{"compound": "Nb2Te", "space_group": "C2/m", "system": "(001)-oriented surface", "method": "DFT (r2SCAN)", "work function [eV]": 3.66}